1. FePtPd3Cu3 [#25]: SevenNet-0 (machine-learned potential) E_f -0.08 eV/atom
2. Cu2CoSnSe4 [I-42m]: vdW-DF-cx (remark: doubtful: it includes the strain energy of another functional's geometry) E_f -0.17 eV/atom
3. Ba2SrAlO [#123]: GGA-PBEsol E_f -1.13 eV/atom
4. BaRh2Sn [#59]: HSE06 E_f -0.58 eV/atom
5. Ga5Al3N4As4 [R3m]: MS-B86bl (remark: doubtful: it includes the strain energy of another functional's geometry) E_f -0.16 eV/atom
6. AlSbSe4 [#12]: MACE-MPA-0 (machine-learned potential) (remark: doubtful: it includes the strain energy of another functional's geometry) E_f -0.37 eV/atom
7. Sn4Te3SeH4I4 [R3m]: r2SCAN+rVV10 E_f -0.01 eV/atom
8. Na2ScCoO4 [#10]: GGA-PBEsol E_f -2.09 eV/atom
9. Ba4SrMgN2Bi2 [#65]: LAK (remark: doubtful: it includes the strain energy of another functional's geometry) E_f -0.82 eV/atom
10. TaW3SSe7 [#156]: vdW-DF-cx (remark: doubtful: it includes the strain energy of another functional's geometry) E_f -0.63 eV/atom
11. PtCu2 [P-3m1]: LAK E_f -0.14 eV/atom
12. ZrPt2In [#131]: PET-OMAD-S (machine-learned potential) E_f -0.72 eV/atom
13. Pb3Hg2S4Te [#44]: TPSS (remark: doubtful: it includes the strain energy of another functional's geometry) E_f -0.20 eV/atom
14. CsK3S2 [Fmmm]: MACE-MPA-0 (machine-learned potential) E_f -1.03 eV/atom
15. MgSc2O4 [#64]: mBEEF (remark: doubtful: it includes the strain energy of another functional's geometry) E_f -3.36 eV/atom
16. V2Pt2S6TeSe [#8]: GGA-PBEsol E_f -0.58 eV/atom
17. Ba5Sn [#123]: PET-OMat-S (machine-learned potential) E_f -0.21 eV/atom
18. Al3PBi2 [#123]: HSE06 E_f 0.20 eV/atom
19. Cu2CdZrTe4 [Aem2]: PET-MAD-S 1.6 (machine-learned potential) E_f -0.40 eV/atom
20. Li4HgP2 [R-3m]: LDA (remark: doubtful: it includes the strain energy of another functional's geometry) E_f -0.55 eV/atom
21. ZrTi3Co2Ge2 [#6]: optB88-vdW (remark: doubtful: it includes the strain energy of another functional's geometry) E_f -0.53 eV/atom
22. TaCu2 [I4/mmm]: MACE-MPA-0 (machine-learned potential) E_f 0.08 eV/atom
23. TaVCo3Cu [#160]: r2SCAN+rVV10 (remark: doubtful: the cells may be in different spin or electronic states, so their differences needn't come from the stated change) E_f 0.09 eV/atom
24. Ge2Te [#63]: rVV10 E_f 0.00 eV/atom